Calculated properties

hydroxylated m-HfO2 (-111) with 2.3/nm² terminal OH and 2.3/nm² bridging OH, subsequently modified by replacing OH with F (3.1/nm²), recoil ejection of HfF from the surface, Hf at z_top − 2.66 Å (z_top = highest atom), HfF kicked as one unit along the outward normal with its shared ligands, bonded to the surface via 6 Hf-O and 1 F-Hf, A = 1.31 nm², T = 0 K, 22.49 eV recoil, single trajectory, fragment = kicked atoms + ligands that went with them − any that came off | r²SCAN molecular dynamics (remark: may be off, as the trajectory didn't conserve energy well) | force pulling the departing fragment back (at 259.3 fs): 1.10 eV/Å